Within DFT (PBEsol), Re_5/ML-WS$_{2}$ (ML = monolayer) (lowest-lying isomer found, unreacted with the support) (remark: the same calculation in r2SCAN+rVV10 missed its lab check; the intact adatom is only metastable; rests on an intact structure that is metastable against reacting with the surface) is found to have an energy to remove one atom from the cluster as an isolated adatom of 4.24 eV.

the gas-phase dissociative ionization e⁻ + GeMe3(OSiH3) → GeMe2(OSiH3) + CH3⁺ + 2 e⁻ was studied in CCSD(T)//ωB97X-D3(BJ) (remark: not checked against measurements), where its thermochemical onset at 0 K equals 13.30 eV.

Within DFT (r2SCAN), an In atom (with a share of the trapped electrons; neighbours O at 2.11, 2.22, 2.27 and 2.34 Å; nearest metal Zn at 2.57 Å; 1.97 Å from the defect) at an O vacancy with one H 2.0 Å away (charge -1; as H on metal; the missing O was bonded to 3 In and 1 Zn; the metals nearest to the vacant site are Zn at 1.5 Å, In at 2.0 Å, In at 2.3 Å, In at 2.8 Å and In at 3.0 Å) in amorphous In-Zn-O with In:Zn = 1:1 (remark: a learned potential made the glass; it may ionize in a larger cell; metals trap two of the electrons, and in HSE06 such forms are almost never as stable as charge +1) is found to have an excess s-electron population in the atomic sphere over that of the same atom in the absence of the defect of 0.18.

Within TASK on r²SCAN geometries, MgZnO$_{2}$, Pmc2₁ phase, with 12.5% of Mg replaced by Zr (2.6 × 10^21 cm^-3) (long-range-ordered alloy, q = 0 dopant with periodic images, r2SCAN lattice of the undoped host, site point group m, no SOC) (remark: not checked against measurements; the host is distorted throughout the cell; another form is close in energy, and other methods may prefer it) is found to have a doping-induced valence band edge shift (aligned at the host cores) of -0.210 eV, a Bloch spectral weight of the VB edge of 73 % and a Zr character at the top of the valence band of 0.2 %.

Within r²SCAN ΔSCF, a Zn atom (neighbours O at 1.96, 1.97, 2.00 and 2.04 Å; nearest metal Zn at 2.68 Å) in amorphous InGaZnO_x (In/Ga/Zn molar ratio 1/3/6) (no defects, quench #6) (remark: not checked against measurements; a learned potential made the glass) is found to have an E$_{B}$(Zn 2p) − ⟨E$_{B}$(Zn 2p, defect-free film)⟩ of 0.00 eV.

the reaction HCHO* → HCO* + H* on Si/Ti-terminated Ti5Si3(0001) was studied in optB88-vdW//rev-vdW-DF2 (remark: the same calculation in rev-vdW-DF2 missed its lab check; the program warned about an electronic state), where its activation energy from the adsorbed reactant equals 0.86 eV and its transition-state energy relative to the gas-phase reactant equals -2.29 eV.

Cd on In's site in bixbyite In2O3 (Ia-3) (charge +1, spin 1, on the In site with 6 O at a mean 2.19 Å, about C2 symmetry, nucleus: O with 3 In at 2.19 to 2.29 Å and 1 Cd at 2.36 Å, with the most spin, mean of 2 alike) was studied in hybrid DFT (HSE06) (remark: a lower, rearranged state exists), where its integrated p spin density inside the atomic PAW sphere equals 0.531 electrons.

Within DFT (PBEsol), a single Sb atom adsorbed at a close-packed step of Rh(100) (remark: not checked against measurements) is found to have an energy change on adsorbing a free atom at the step's foot (negative if bound) of -6.012 eV.

a 6-atom Rh cluster on the bare m-ZrO$_{2}$($\bar{1}$11) surface (lowest-lying isomer found, unreacted with the support) was studied in DFT (PBEsol) (remark: the same calculation in r2SCAN+rVV10 missed its lab check), where its formation energy per atom relative to the bulk metal equals 1.96 eV, its binding energy per atom relative to free atoms (positive = bound) equals 4.71 eV, its E$_{frag}$ (4 + 2 atoms, fragments adsorbed) equals 2.04 eV and its E$_{frag}$ (3 + 3 atoms, fragments adsorbed) equals 3.37 eV.

Within optB88-vdW//rev-vdW-DF2, the reaction HCHO* → CH2* + O* on Ru(0001) precovered with 2.5 acac per nm² (1.59 nm² cell, acac: acetylacetonate) (remark: the same calculation in rev-vdW-DF2 missed its lab check on clean surfaces' barriers; the barrier may be too high, as the path starts above the reactants' lowest state; the clean surface's cell may differ in width) is found to have an E$_{TS}$(covered) − E$_{TS}$(clean), both relative to the gas phase of 0.31 eV.

Within HSE06 on r²SCAN+rVV10 geometries, a bilayer of ZrSSe (S-Zr-Se from the bottom) on SnSe2 in AbC AbC stacking (sites lettered from the bottom, anions in capitals, strained to a common lattice) (remark: not checked against measurements) is found to have a calculated energy band gap of 1.34 eV.

Within RPBE//rev-vdW-DF2, the loss of one H atom from adsorbed (CH$_{3}$)$_{3}$CNH$_{2}$ to the Ir(111) surface, leaving CH$_{3}$C(CH$_{2}$)(CH$_{3}$)NH$_{2}$* and H*, at a PF$_{3}$ precoverage of 2.9 per nm² (surface cell area 1.03 nm²) (remark: any barrier to entering the layer is left out) is found to have a transition-state energy relative to the gas-phase reactant of 0.84 eV.